Calculated properties

an O vacancy with added H near the interface of amorphous HfO2 on amorphous Al2O3, 0.1 Å into the amorphous Al2O3 from interface 1 | r²SCAN (remark: one site in one model; the defect moves or rebonds away from this site; a lower structure may be missing; the passivant doesn't stay bonded at the defect; its depth differs with its charge; not checked against measurements) | E_bind (> 0 if bound) relative to interstitial H 5.8 Å into amorphous HfO₂, E_F at VBM (a-HfO₂): -0.46 eV | hydrogen binding energy with respect to interstitial H 5.8 Å into amorphous HfO₂ (positive = bound), Fermi level in the middle of the amorphous HfO₂ band gap: -0.46 eV